DFT results

At the r2SCAN level, Sc2MgSn2 (P4/mbm) shows a volume of 23.3 Å³/atom.
At the r2SCAN level, Ti₄Mn₂In₅ (P2/m) shows a volume of 18.9 Å³/atom.
At the r²SCAN+U level, Na₂InMoF₈ (Cmmm) shows a volume of 14.2 Å³/atom.
At the r²SCAN+rVV10 level, RbPu₂SbS₈ (Cm) shows a volume of 25.2 Å³/atom.
At the r²SCAN+rVV10 level, CeGdGa2I2 (P3m1) shows a volume of 30.2 Å³/atom.
According to r²SCAN+rVV10, C12H14AgF6N6P (C2/c) has a volume of 9.3 Å³/atom.
According to r2SCAN, Ra₃SrCa₂W₂O₁₂ (R3) has a volume of 15.0 Å³/atom.
At the r2SCAN level, HfZr₂Zn₆ (P6/mmm) shows a volume of 16.8 Å³/atom.
At the r²SCAN+rVV10 level, Y₄InTe₃ (Cmmm) shows a volume of 29.4 Å³/atom.
At the r²SCAN+rVV10 level, NaSn₂SbCl₈ (P2/m) shows a volume of 28.7 Å³/atom.
According to r2SCAN, ordered Mg₂.₅Zn₀.₅Ga (P6₃/mmc) has a volume of 20.3 Å³/atom.
At the r2SCAN level, Mg₈Ni₂Ir (C2/m) shows a volume of 17.1 Å³/atom.